At the HSE06 on r2SCAN geometries level, an O atom (bonded to 2 Ga and 1 Zn; to 1 In, 2 Ga and 1 Zn without the defect; 2.51 Å from the defect) at an O vacancy with one H 2.5 Å away (charge -1; as H on metal; the missing O was bonded to 1 In and 2 Zn; the metals nearest to the vacant site are Zn at 1.2 Å, In at 1.9 Å, Zn at 2.8 Å, Ga at 3.1 Å and Ga at 3.4 Å) in amorphous InGaZnO4 of low density (5.24 g/cm³) (remark: such values missed their lab check; a learned potential made the glass; metals trap two of the electrons, and in HSE06 such forms are almost never as stable as charge +1) shows a NQCC C_Q for ¹⁷O of 4.10 MHz.
At the r2SCAN meta-GGA level, an O atom (bonded to 4 In; 2.93 Å from the defect) at an O vacancy holding one H (charge +1; as H on metal; the missing O was bonded to 2 In and 1 Ga; nearest metals In at 1.8 Å, In at 2.2 Å, Ga at 2.8 Å, In at 3.2 Å and In at 3.6 Å) in amorphous InGaZnO_x (In/Ga/Zn molar ratio 10/1/1) (remark: such values missed their lab check; a learned potential made the glass) shows a NQCC C_Q for ¹⁷O of -1.80 MHz and an EFG asymmetry parameter η of 0.31.
At the HSE06 on r2SCAN geometries level, an O atom (bonded to 2 Ga and 1 Zn; 3.28 Å from the defect) at an O vacancy (charge +2; the missing O was bonded to 2 Ga and 1 Zn; nearest metals Zn at 2.0 Å, Ga at 2.4 Å, Ga at 3.0 Å, Zn at 3.5 Å and In at 3.6 Å) in amorphous In-Ga-Zn oxide (In:Ga:Zn = 1:4:1) (remark: such values missed their lab check; a learned potential made the glass) shows a NQCC C_Q for ¹⁷O of 6.47 MHz.
According to LAK on r2SCAN geometries, an O atom (bonded to 1 In and 3 Zn; 3.51 Å from the defect) at interstitial H (charge -1; as a hydroxyl; nearest metals Zn at 2.5 Å, Zn at 2.6 Å, Zn at 2.6 Å, Zn at 2.7 Å and In at 2.7 Å) in amorphous indium zinc oxide with an atomic In:Zn ratio of 1:5 (remark: such values missed their lab check; a learned potential made the glass; it may ionize in a larger cell; metals trap two of the electrons, and in HSE06 such forms are almost never as stable as charge +1; includes a lasting rearrangement of the glass) has a NQCC C_Q for ¹⁷O of 1.73 MHz.
According to HSE06 on r2SCAN geometries, an O atom (bonded to 2 Ga and 2 Zn; 2.70 Å from the defect) at an O vacancy holding two H (charge 0; as two H on metals; the missing O was bonded to 2 Ga and 1 Zn; nearest metals Ga at 1.7 Å, Ga at 1.9 Å, Zn at 2.0 Å, Zn at 3.0 Å and Ga at 3.1 Å) in amorphous gallium zinc oxide with an atomic Ga:Zn ratio of 2:1 (remark: such values missed their lab check; a learned potential made the glass) has a NQCC C_Q for ¹⁷O of -4.32 MHz.
At the HSE06 on r2SCAN geometries level, an O atom (bonded to 1 In and 2 Ga; to 2 In and 2 Ga without the defect; 3.31 Å from the defect) at an O vacancy holding two H (charge +2; as one H on metal and a hydroxyl; the missing O was bonded to 2 In, 1 Ga and 1 Zn; nearest metals Zn at 1.8 Å, Ga at 1.9 Å, In at 2.8 Å, In at 2.8 Å and In at 3.2 Å) in amorphous InGaZnO_x (In/Ga/Zn molar ratio 3/2/1) (remark: such values missed their lab check; a learned potential made the glass) shows a NQCC C_Q for ¹⁷O of 4.06 MHz.
According to r2SCAN meta-GGA, an O atom (bonded to 1 In and 3 Zn; 3.95 Å from the defect) at an O vacancy with one H 2.1 Å away (charge -1; as H on metal; the missing O was bonded to 2 In and 2 Zn; the metals nearest to the vacant site are In at 1.4 Å, Zn at 2.2 Å, Zn at 2.6 Å, Zn at 2.7 Å and In at 2.7 Å) in amorphous InGaZnO_x (In/Ga/Zn molar ratio 5/1/6) (remark: such values missed their lab check; a learned potential made the glass; the structure isn't a minimum in HSE06; it may ionize in a larger cell; metals trap two of the electrons, and in HSE06 such forms are almost never as stable as charge +1) has a NQCC C_Q for ¹⁷O of 2.57 MHz and an EFG asymmetry parameter η of 0.50.
At the r2SCAN meta-GGA level, an O atom (bonded to 4 Ga; to 3 Ga without the defect; 2.51 Å from the defect) at interstitial H (charge -1; as H on metal; nearest metals Ga at 1.6 Å, Ga at 1.8 Å, Ga at 3.3 Å, Ga at 3.3 Å and Ga at 3.4 Å) in glassy Ga2O3 (remark: such values missed their lab check; a learned potential made the glass; usually not the lowest form at this charge) shows a NQCC C_Q for ¹⁷O of 2.76 MHz and an EFG asymmetry parameter η of 0.41.
According to HSE06 on r2SCAN geometries, an O atom (bonded to 4 In; 4.00 Å from the defect) at interstitial H (charge +1; as a hydroxyl; nearest metals In at 2.4 Å, In at 2.4 Å, In at 3.0 Å, Ga at 3.1 Å and Ga at 3.1 Å) in amorphous indium gallium oxide with an atomic In:Ga ratio of 2:1 (remark: such values missed their lab check; a learned potential made the glass) has a NQCC C_Q for ¹⁷O of 3.53 MHz.
At the LAK on r2SCAN geometries level, an O atom (bonded to 3 Ga; 2.88 Å from the defect) at an O vacancy with one H 4.3 Å away (charge +1; as H on metal; the missing O was bonded to 1 In and 2 Ga; the metals nearest to the vacant site are Ga at 1.9 Å, In at 2.0 Å, Ga at 2.3 Å, In at 2.9 Å and Ga at 3.5 Å) in amorphous indium gallium oxide with an atomic In:Ga ratio of 1:2 (remark: such values missed their lab check; a learned potential made the glass) shows a NQCC C_Q for ¹⁷O of 4.57 MHz.
According to HSE06 on r2SCAN geometries, an O atom (bonded to 1 In and 2 Ga; to 2 In and 2 Ga without the defect; 3.22 Å from the defect) at interstitial H (charge +1; as a hydroxyl; nearest metals Ga at 2.3 Å, Ga at 2.4 Å, In at 2.8 Å, Ga at 2.9 Å and In at 3.0 Å) in amorphous InGaZnO_x (In/Ga/Zn molar ratio 1/2/1) (remark: such values missed their lab check; a learned potential made the glass; includes a lasting rearrangement of the glass) has a NQCC C_Q for ¹⁷O of 5.30 MHz.
According to LAK on r2SCAN geometries, an O atom (bonded to 1 In and 2 Ga; 3.12 Å from the defect) at interstitial H (charge +1; as a hydroxyl; nearest metals Ga at 2.3 Å, Ga at 2.5 Å, In at 2.5 Å, Ga at 2.6 Å and Ga at 3.0 Å) in amorphous indium gallium oxide with an atomic In:Ga ratio of 1:5 (remark: such values missed their lab check; a learned potential made the glass) has a NQCC C_Q for ¹⁷O of -4.79 MHz.
According to r2SCAN with semicore states, an O atom (bonded to 2 In and 1 Ga at 1.86 to 2.11 Å) in amorphous indium gallium oxide with an atomic In:Ga ratio of 1:1 (quenched, defect-free, sample ID 8) (remark: such values missed their lab check; a learned potential made the glass) has a NQCC C_Q for ¹⁷O of 4.81 MHz.
At the HSE06 on r2SCAN geometries level, an O atom (bonded to 1 Ga and 2 Zn; 3.44 Å from the defect) at interstitial H (charge -1; as H on metal; nearest metals Zn at 1.7 Å, Ga at 1.7 Å, Zn at 2.5 Å, Zn at 2.9 Å and Zn at 3.1 Å) in amorphous InGaZnO_x (In/Ga/Zn molar ratio 1/3/6) (remark: such values missed their lab check; a learned potential made the glass; usually not the lowest form at this charge; the sign means little, as η is near 1) shows a NQCC C_Q for ¹⁷O of -2.91 MHz.
At the HSE06 on r2SCAN geometries level, an O atom (bonded to 2 In and 2 Zn; to 1 In and 2 Zn without the defect; 3.58 Å from the defect) at interstitial H (charge -1; as H on metal; nearest metals In at 1.9 Å, In at 1.9 Å, In at 3.2 Å, In at 3.2 Å and In at 3.5 Å) in amorphous indium zinc oxide with an atomic In:Zn ratio of 5:1 (remark: such values missed their lab check; a learned potential made the glass; usually not the lowest form at this charge; includes a lasting rearrangement of the glass; the sign means little, as η is near 1) shows a NQCC C_Q for ¹⁷O of -3.16 MHz.
According to LAK on r2SCAN geometries, an O atom (bonded to 3 In, 1 Ga and 1 Zn; to 3 In and 1 Ga without the defect; 2.65 Å from the defect) at an O vacancy holding two H (charge 0; as two H on metals; the missing O was bonded to 3 In and 1 Zn; nearest metals In at 2.2 Å, Zn at 2.2 Å, In at 2.3 Å, In at 2.5 Å and Ga at 3.2 Å) in amorphous InGaZnO_x (In/Ga/Zn molar ratio 4/1/1) (remark: such values missed their lab check; a learned potential made the glass) has a NQCC C_Q for ¹⁷O of -1.88 MHz.
According to LAK on r2SCAN geometries, an O atom (bonded to 1 In and 3 Zn; 2.76 Å from the defect) at an O vacancy holding one H (charge +1; as H on metal; the missing O was bonded to 2 In and 2 Zn; nearest metals Zn at 1.9 Å, In at 2.1 Å, In at 2.2 Å, Zn at 2.7 Å and Zn at 3.4 Å) in amorphous indium zinc oxide with an atomic In:Zn ratio of 1:2 (remark: such values missed their lab check; a learned potential made the glass; includes a lasting rearrangement of the glass; the sign means little, as η is near 1) has a NQCC C_Q for ¹⁷O of -1.43 MHz.
At the r2SCAN meta-GGA level, an O atom (bonded to 3 In and 1 Zn; 2.66 Å from the defect) at an O vacancy holding one H (charge +1; as H on metal; the missing O was bonded to 4 In; nearest metals In at 1.9 Å, In at 2.1 Å, In at 2.4 Å, In at 2.6 Å and In at 3.3 Å) in amorphous indium zinc oxide with an atomic In:Zn ratio of 2:1 (remark: such values missed their lab check; a learned potential made the glass; the sign means little, as η is near 1) shows a NQCC C_Q for ¹⁷O of -2.41 MHz and an EFG asymmetry parameter η of 0.99.
At the LAK on r2SCAN geometries level, an O atom (bonded to 1 In, 1 Ga and 2 Zn; to 1 In and 2 Zn without the defect; 3.51 Å from the defect) at an O vacancy holding two H (charge +2; as one H on metal and a hydroxyl; the missing O was bonded to 1 Ga and 3 Zn; nearest metals Zn at 1.9 Å, Zn at 2.0 Å, Zn at 2.3 Å, Ga at 3.1 Å and Zn at 3.4 Å) in amorphous In-Ga-Zn oxide (In:Ga:Zn = 2:1:3) (remark: such values missed their lab check; a learned potential made the glass) shows a NQCC C_Q for ¹⁷O of -1.93 MHz.
According to r2SCAN meta-GGA, an O atom (bonded to 3 In and 1 Zn; 3.95 Å from the defect) at an O vacancy holding one H (charge +1; as H on metal; the missing O was bonded to 3 In and 1 Zn; nearest metals In at 2.1 Å, In at 2.2 Å, Zn at 2.2 Å, In at 2.4 Å and Ga at 2.9 Å) in amorphous In-Ga-Zn oxide (In:Ga:Zn = 3:1:1) (remark: such values missed their lab check; a learned potential made the glass) has a NQCC C_Q for ¹⁷O of -1.16 MHz and an EFG asymmetry parameter η of 0.49.
At the HSE06 on r2SCAN geometries level, an O atom (bonded to 1 In and 2 Ga; 2.69 Å from the defect) at interstitial H (charge -1; as H on metal; nearest metals Ga at 1.6 Å, In at 1.9 Å, Ga at 2.9 Å, In at 3.3 Å and Ga at 3.4 Å) in amorphous InGaZnO_x (In/Ga/Zn molar ratio 2/3/1) (remark: such values missed their lab check; a learned potential made the glass; usually not the lowest form at this charge; includes a lasting rearrangement of the glass) shows a NQCC C_Q for ¹⁷O of 5.69 MHz.
At the LAK on r2SCAN geometries level, an O atom (bonded to 2 Ga and 1 Zn; 3.02 Å from the defect) at interstitial H (charge -1; as H on metal; nearest metals Ga at 1.6 Å, Zn at 1.7 Å, Zn at 2.8 Å, Ga at 3.1 Å and Zn at 3.4 Å) in amorphous Ga-Zn oxide (Ga:Zn = 1:2) (remark: such values missed their lab check; a learned potential made the glass; usually not the lowest form at this charge; includes a lasting rearrangement of the glass) shows a NQCC C_Q for ¹⁷O of 4.83 MHz.
According to LAK on r2SCAN geometries, an O atom (bonded to 1 Ga and 2 Zn; 2.54 Å from the defect) at interstitial H (charge -1; as H on metal; nearest metals Zn at 1.6 Å, Zn at 2.2 Å, Zn at 2.4 Å, Zn at 2.8 Å and Ga at 2.8 Å) in amorphous gallium zinc oxide with an atomic Ga:Zn ratio of 1:1 (remark: such values missed their lab check; a learned potential made the glass; usually not the lowest form at this charge; includes a lasting rearrangement of the glass) has a NQCC C_Q for ¹⁷O of 3.18 MHz.
According to r2SCAN meta-GGA, an O atom (bonded to 2 In and 1 Zn; 3.34 Å from the defect) at an O vacancy (charge +2; the missing O was bonded to 3 In; nearest metals In at 2.3 Å, In at 2.4 Å, In at 2.5 Å, Zn at 3.2 Å and In at 3.4 Å) in amorphous InGaZnO_x (In/Ga/Zn molar ratio 2/1/2) (remark: such values missed their lab check; a learned potential made the glass; includes a lasting rearrangement of the glass) has a NQCC C_Q for ¹⁷O of 4.47 MHz and an EFG asymmetry parameter η of 0.41.